{"compound": "RbLiZnO2", "space_group": "C2/m", "method": "N12-SX", "calculated largest E_g near the Fermi energy [eV]": 3.929, "calculated E_LUMO − E_HOMO [eV]": 3.929}
{"compound": "ordered In0.1Al0.9Sb", "space_group": "P1", "system": "point defect Ti_Al (site 9 of 9), 1 in 18", "method": "DFT-r2SCAN", "calculated largest E_g near the Fermi energy [eV]": 0.340, "calculated E_LUMO − E_HOMO [eV]": 0.340}